HSE06 predicts that a vacancy of C next to interstitial H in 4H-SiC in P63mc (4H polytype, charge 0, spin 1/2, on the quasi-cubic site of C, about Cs symmetry, nucleus: C with 4 Si at 1.88 to 1.91 Å, 4.82 Å from the atom with the most spin) has an A_iso(¹³C) of 25.8 MHz, an anisotropic ¹³C HFC A_aniso (A∥ = A_iso + 2A_aniso) of 3.49 MHz, a Voronoi spin population of the atom of 0.041 electrons, an integrated s spin density inside the atomic PAW sphere of 0.004 electrons and an integrated p spin density inside the atomic PAW sphere of 0.017 electrons.